Computed values

MnFe2Ni3 in P2/m, no. 10 / PW91 (remark: doubtful: it includes the strain energy of another functional's geometry) / formation enthalpy -0.03 eV per atom
AgCuAl in Imm2, no. 44, 6 GPa / PBEsol+D3(BJ)+SOC / DOS near EF (about ±0.2 eV) 0.218 states/eV per atom / average band velocity magnitude at EF 10.99 10⁵ m/s
Lu2Pb2O7 in C2/m / DFT (PBEsol) / frequency of the lowest Γ-point optical mode (negative values denote imaginary frequencies) -144.4 cm-1
KCo2Zn9 in P6/mmm, at 3 GPa / r2SCAN meta-GGA (remark: doubtful: the cell's symmetry or starting geometry may have kept it from a lower structure) / DOS near EF (about ±0.4 eV) 0.513 states/eV per atom
Pb2ZrNbO6 in P4/mmm, no. 123 / SevenNet-0 (machine-learned potential) (remark: without LO-TO splitting) / highest optical phonon frequency at Γ 650 cm-1
MgZnHf2O6 in R3, no. 146 / DFT-LDA / density 8.147 g/cm³ / lattice parameter along the a axis 5.258 angstrom
Ga2AlBN4 in Cm, no. 8 / vdW-DF-cx / electron effective mass m* 0.31 mₑ
Sr2TlAsI2 in P-6m2, no. 187, ε_biax = +2.25% in the (0001) plane, all other strains zero / DFT (PBE) (remark: without LO-TO splitting) / highest optical phonon frequency at Γ 157 cm-1
RbNdTe2 in R-3m, no. 166 / DFT (PBEsol) / net magnetic moment μ 0.75 μB/atom
LaCeCu2Sn2 in P-3m1, no. 164, (11-20) plane strained biaxially by -1.5% / DFT (PBE) / largest on-site spin moment 0.617 Bohr magnetons / energy difference ΔE with respect to the unstrained lattice 4.155 meV/atom / mean in-plane stress σ∥ (positive = tensile) -1.928 GPa
GeSSe in P3m1, no. 156 / MACE-MPA-0+D3(BJ) (machine-learned potential) / GH 18.82 GPa / VRH-averaged elastic modulus E 49.36 GPa / C11 127.4 GPa / C12 53.95 GPa / C13 13.73 GPa / C33 44.83 GPa
MoAg in Cmmm, no. 65 / RPBE / V/N 16.9 A^3/atom
InGaAlP3 in P3m1, +2% biaxial strain in the (10-10) plane / GFN1-xTB (tight binding) / energy difference ΔE with respect to the unstrained lattice 7.348 meV/atom / mean in-plane stress σ∥ (positive = tensile) 2.508 GPa
WTiC in Pna21, +1.5% biaxial strain in the (001) plane / MACE-MPA-0 (machine-learned potential) / energy difference ΔE with respect to the unstrained lattice 7.852 meV/atom / mean in-plane stress σ∥ (positive = tensile) 6.493 GPa
hcp Ni, ferromagnetic (11-20) planes stacked antiferromagnetically / revTPSS / net magnetic moment μ 0.00 μB/atom; vs experiment: Ni (fcc, Fm-3m): saturation moment per atom = 0.604 μB
TaNbP2 in Pc, no. 7, Pc ordering, 75% unlike pairs / DFT (PBEsol) / energy relative to the C2 ordering -0.022 meV/atom
BaSrHfNbO6 in P4_2/mmc, no. 131 / DFT (PBE) / formation enthalpy -3.10 eV per atom
Ge9Si in R3m / PET-OMAD-S (machine-learned potential) / formation enthalpy 0.00 eV per atom
MgSiN2 in P3m1, no. 156, 12 GPa / DFT (PBEsol) / electron effective mass m* 0.31 mₑ
SnPbGeSi in Pmm2, +3% biaxial strain in the (001) plane / DFT (PBEsol) / lattice parameter along the a axis 4.473 angstrom / unit cell dimension b 4.480 angstrom / lattice constant c 17.94 angstrom / density 5.911 g/cm³ / average nearest-neighbor distance 2.679 angstrom / shortest Pb–neighbor distance in the first coordination shell 2.698 angstrom
NiZnSSe in Cm, no. 8 / MACE-MPA-0 (machine-learned potential) / θD^el 256.1 K
CdZnSe2 in P3m1, no. 156, uniaxial [0001] strain of +1% / Stillinger-Weber (force field) / V/N 25.2 A^3/atom
RuTe2 in Pa-3, no. 205 / DFT (PBE) / polycrystalline P-wave velocity 4.963 km s⁻¹ / polycrystalline shear wave velocity 2.961 km s⁻¹ / θD^el 345.6 K
Cu2MnGaSe4 in I-4, no. 82, (001) plane strained biaxially by +0.8% / DFT (PBEsol) / net magnetic moment μ 0.50 μB/atom